Computed values

Compound	Case	Theory	Remark	TS bond length of the Zn–C bond that is cleaved [angstrom]	Lower bound on ν‡ (imaginary mode, absolute value) [cm-1]
unpassivated Ti(0001) surface	reaction ZnEt2 → ZnEt* + Et* (dissociative adsorption), lateral cell area of 1.19 nm²	r2SCAN+rVV10	r2SCAN+rVV10's magnetism here may be an artefact	2.95	59